crystal & space group & case & functional & remark & result \\
\hline
Cd4SeTe3 & Pmm2 & - & DFT-PBEsol & - & bulk modulus B_0 44 GPa \\
Hf3Co3Ge2Si & P-62m & - & DFT-PBEsol & doubtful & magnetic moment per atom 0.05 μ_B/atom \\
Ag₂HgTiO₄ & P3̄m1, No. 164 & - & DFT (r2SCAN) & doubtful: it includes the strain energy of another functional's geometry & enthalpy of formation -1.07 eV atom⁻¹ \\
MgSiAs₂O₈ & Amm2, No. 38 & -1% uniaxial strain along [010] & DFT-PBEsol & - & volume per atom 11.3 Å³ per atom \\
Sr₂CaF₆ & Immm, No. 71 & +3.6% biaxial strain in the (001) plane & PET-MAD-S 1.6 (machine-learned potential) & - & volume per atom 15.9 Å³ per atom \\
HfTaC₂ & P4/mmm, No. 123 & - & PBE+SOC & - & density of states N(E) averaged over approximately E_F ± 0.2 eV 0.277 states/eV per atom; Fermi velocity averaged over the Fermi surface 7.685 10⁵ m/s \\
SnGeSTe & R3m, No. 160 & +3.38% shear strain between [1-100] and [0001] & rev-vdW-DF2 & - & strain-induced change in total energy 3.148 meV/atom; shear stress 1.135 GPa \\
GeSi₂ & I4̄m2, No. 119 & - & GFN1-xTB (tight binding) & without LO-TO splitting & highest phonon wavenumber at q = 0 (without LO–TO splitting) 433 cm-1 \\
Hf₂GeSiO₈ & I4̄, No. 82 & - & SevenNet-l3i5 (machine-learned potential) & - & bulk modulus B_0 226 GPa \\
Ba2GaTaO6 & P4/mmm & +1.2% biaxial strain in the (100) plane & DFT-PBEsol & doubtful & computed E_g 1.25 eV \\
NaLaZr₂O₆ & P4/mmm, No. 123 & at 12 GPa & DFT-PBE & - & Voigt–Reuss–Hill shear modulus 74.06 GPa; modulus of elasticity (Hill average) 198.4 GPa; single-crystal elastic constant C11 361.9 GPa; single-crystal elastic constant C12 94.68 GPa; single-crystal elastic constant C13 137.9 GPa \\
ZnIn₂S₄ & Fd3̄m, No. 227 & on the lattice of NiIn2S4 & DFT-PBEsol & - & ν_H 0.364; polycrystalline longitudinal sound velocity 5.315 km/s; aggregate shear-wave velocity V_S 2.456 km/s; θ_D^el 303.9 K \\
Ni₂OTe & P3m1, No. 156 & on the lattice of Mn2OTe & RPBE & - & magnetic moment per atom 0.40 μ_B/atom \\
RbLaTiNbO6 & F-43m & - & SevenNet-0 (machine-learned potential) & - & frequency of the lowest Γ-point optical mode (negative values denote imaginary frequencies) -164.1 cm-1 \\
In₇N₅As₂ & R3m, No. 160 & - & GFN1-xTB (tight binding) & - & volume per atom 19.0 Å³ per atom \\
Pb4Sn3S5Se2 & R3m & - & PET-MAD-S 1.6 (machine-learned potential) & - & volume per atom 26.7 Å³ per atom \\